{"formula": "an isolated pair of neutral Br and Ba atoms", "case": "lowest electronic state found, positive if the Ba end is positive", "xc": "scalar-relativistic r2SCAN", "dipole moment (0.3 Å apart) [D]": -3.26, "dipole moment (0.35 Å apart) [D]": -3.27, "dipole moment (0.4 Å apart) [D]": -2.09, "dipole moment (0.45 Å apart) [D]": 0.97, "dipole moment (0.5 Å apart) [D]": 0.10, "dipole moment (0.6 Å apart) [D]": -0.16}